Simulation summary

compound & system & method & remark & result \\
\hline
oxygen vacancy (V_O) close to the interface between amorphous Al₂O₃ and amorphous In₃GaZn₂O₈ & 2.0 Å from interface 1 in a-Al₂O₃, coordinated by 2 Al and 1 In & HISS & one site in one model; one charge is only metastable; a nearby site is lower; a lower state of another sort isn't counted; includes a wider rearrangement of the stack; not converged with the cell's size; a lower structure may be missing; the same calculation in HSE06 missed its lab check & (+2/+1) charge transition level above the a-In₃GaZn₂O₈ VBM 3.93 eV; (+2/0) charge transition level above the a-In₃GaZn₂O₈ VBM 3.35 eV \\
nitrogen on the oxygen site near the interface of a-HfO₂ on a-In₃GaZn₂O₈ & d_int = 6.4 Å (in a-In₃GaZn₂O₈, from interface #1) & TASK & one site in one model; a metastable level in HSE06; the glass itself may hold the carrier; includes a wider rearrangement of the stack; the same calculation in HSE06 missed its lab check & (+2/+1) charge transition level above the a-In₃GaZn₂O₈ VBM 1.44 eV; (+1/0) charge transition level above the a-In₃GaZn₂O₈ VBM 0.04 eV \\